## Co substituting for Si at the coincidence interface of tetragonal MoSi2(110) with Ti-terminated TiN(111), one solute atom per 0.71 nm², matched at 4:9 surface cells, rotated by 0.1°, TiN strained by 0.9% and 0.6%
r2SCAN results
remark: not checked against measurements; an idealized interface, with no sites tried inside the TiN
min E_seg vs. substitutional solute in bulk MoSi2 (E_seg < 0: segregation favored): -0.97 eV